DFT results

GGA-PBEsol predicts that the (11-20) surface of SrFCl (space group P63/mmc) (6.2 Å film) has an electron affinity χ of 1.4 eV.
PBEsol+D3 predicts that a 2D slab of Sb2SSeTe (space group R3m) (number of layers: 3) (remark: doubtful) has an electron affinity χ of 4.4 eV.